DFT results

When an N vacancy near the interface of a Si$_3$N$_4$ layer on the polar faces of Al$_{0.25}$Ga$_{0.75}$N (5.5 Å into amorphous Si$_3$N$_4$ from interface 1 (metal-polar Al$_{0.25}$Ga$_{0.75}$N(0001)/Si$_3$N$_4$), site bonded to 3 Si) is calculated with DFT-HSE06 (remark: one site in one model; a metastable level; the defect moves or rebonds away from this site; this method missed its lab check; includes rebonding), the vertical level above valence band of Al0.25Ga0.75N (charge 0 to +1) is 0.72 eV, the relaxation energy after the vertical transition (charge 0 to +1) is 2.49 eV and the mass-weighted displacement ΔQ between the charge states (+1/0) is 7.8 amu^½ Å.
When an N vacancy near the interface of a SiO$_2$ layer on the polar faces of Al$_{0.25}$Ga$_{0.75}$N (3.9 Å into the Al0.25Ga0.75N from interface 1, the metal face, (0001), of Al0.25Ga0.75N against SiO2, at a site bonded to 2 Al + 2 Ga) is calculated with DFT-HSE06 (remark: one site in one model; includes a wider rearrangement of the stack; this method missed its lab check), the vertical level above valence band of Al0.25Ga0.75N (charge +1 to 0) is 3.98 eV, the relaxation energy after the vertical transition (charge +1 to 0) is 0.73 eV, the vertical level above valence band of Al0.25Ga0.75N (charge 0 to +1) is 2.38 eV, the relaxation energy after the vertical transition (charge 0 to +1) is 0.87 eV and the mass-weighted displacement ΔQ between the charge states (+1/0) is 3.3 amu^½ Å.